{"formula": "PbGe3Se4", "sg": "Pmn21", "xc": "r2SCAN+rVV10", "total magnetic moment per atom [μB/atom]": 0.00}